{"compound": "Al2Te2S3", "space_group": "No. 12", "method": "rev-vdW-DF2", "K0 [GPa]": 22}
{"compound": "Ti5Se4", "space_group": "I4/m", "system": "Ta substituting for Ti (12-fold site), 1 in 15", "method": "r2SCAN-L", "average DOS within approximately ±0.4 eV of the Fermi level [states/eV per atom]": 0.735}
{"compound": "Fr6H2Br3F", "space_group": "Cm", "method": "r²SCAN", "electron band mass [m_0]": 0.43}
{"compound": "(110)-oriented Ru2RhNi2Al5 surface", "space_group": "No. 99", "system": "6.3-Å-thick slab", "method": "HSE", "average DOS within approximately ±0.2 eV of the Fermi level [states/eV per atom]": 0.241}